When the C_Ta defect 2.2 Å below the Ta(110) surface (off-site relaxation of C) is calculated with RPBE on rescaled rev-vdW-DF2 geometries (remark: the same calculation in rev-vdW-DF2 missed its lab check on pure metals; metastable, as a structure with a displaced host atom lies over 1 eV lower), the formation energy of substitutional C at the Ta site with respect to CH4(g) − 2 H2(g) and Ta(s) is 3.00 eV and the ΔE_seg (this site minus the equivalent site at 4.6 Å depth) is -0.19 eV.